First-principles data

When Pb incorporated on the In sublattice (Pb_{In}) in wurtzite indium nitride is calculated with HSE06, the dNN(Pb–N) at q = +1 is 2.17 angstrom and the Pb displacement from the ideal lattice site, charge state +1 is 0.01 angstrom.